First-principles data

crystal	space group	theory	bulk resistivity at room temperature [uOhm cm]
CNb₂Zn	P6₃/mmc	DFT-PBEsol	50.6
inverse perovskite InLa₃N	-	DFT-r2SCAN	40.1